compound  space group  theory  remark  MgCd4O5–MgHg4O5 mixing energy (I-4 endmembers as reference) [meV atom⁻¹]
MgCd2Hg2O5  P1  DFT-LDA  doubtful: the cell and its end members may not have kept one structure  -2.003